Calculated properties

r²SCAN molecular dynamics run on initially clean W(110) with 1.2 H atoms added per nm², recoil ejection of H from the surface, 3.276 eV primary knock-on atom H in the topmost position, 3 H–W bonds to the slab, directed along the normal toward vacuum, 0.85 nm² cell, 0 K, one simulation finished: H restoring force (t = 2.21 fs) = 1.73 eV/Å, H restoring force (t = 4.79 fs) = 2.01 eV/Å, H restoring force (t = 8.27 fs) = 1.64 eV/Å, H restoring force (t = 12.52 fs) = 0.59 eV/Å, H restoring force (t = 19.65 fs) = 0.23 eV/Å